Calculated properties

At the PET-OMat-S (machine-learned potential) level, InRu$_{2}$Y$_{3}$ [P4/mmm, #123] shows an energy of formation of -0.42 eV per atom.

At the DFT-PBEsol level, ordered InP$_{0.5}$Sb$_{0.5}$ [Cm, #8] shows an energy of formation of -0.11 eV per atom.

According to DFT-HSE06, AgCu$_{2}$RbTeSe [Cm, #8] has an energy of formation of -0.51 eV per atom.

At the PET-OMAD-S (machine-learned potential) level, ordered Na$_{0.8}$K$_{0.2}$H [R$\bar{3}$m, #166] shows an energy of formation of -0.19 eV per atom.

At the DFT-r2SCAN level, WB$_{2}$ [R$\bar{3}$m, #166] shows an energy of formation of -0.34 eV per atom.

According to DFT-HSE06, Be5Cu [F-43m] has an energy of formation of -0.05 eV per atom.

According to DFT (LDA), ScBa$_{2}$AsO$_{6}$ [Fm$\bar{3}$m, #225] (remark: doubtful: it includes the strain energy of another functional's geometry) has an energy of formation of -2.94 eV per atom.

At the DFT-PBEsol level, NiRuLaCa [Amm2, #38] shows an energy of formation of -0.06 eV per atom.

At the rev-vdW-DF2 level, AlTlCu$_{2}$SeS$_{3}$ [P1, #1] (remark: doubtful: it includes the strain energy of another functional's geometry) shows an energy of formation of -0.55 eV per atom.

At the r2SCAN+SOC level, SnPdAu [Imm2, #44] shows an energy of formation of -0.20 eV per atom.

At the r2SCAN+SOC level, GaAgSc [Imm2, #44] shows an energy of formation of -0.49 eV per atom.

According to r2SCAN+rVV10, Al$_{3}$As$_{2}$N [Cmc2$_{1}$, #36] has an energy of formation of -0.82 eV per atom.

According to DFT-PBEsol, Nb$_{3}$HfN$_{4}$ [Pmm2, #25] has an energy of formation of -1.43 eV per atom.

At the WC level, CuPdO$_{2}$ [R$\bar{3}$m, #166] shows an energy of formation of -0.46 eV per atom.

At the r2SCAN+D3(BJ) level, Ti$_{3}$HfS$_{3}$Se$_{5}$ [Pm, #6] shows an energy of formation of -1.47 eV per atom.

At the MS-PBEl level, ScAuF4 [P4/mmm] shows an energy of formation of -2.42 eV per atom.